The (010) surface of sodium metathioborate (NaBS2) (space group No. 14) (slab thickness = 8.2 Å) was studied in DFT-PBEsol, where its surface energy σ equals 0.4 J m-2.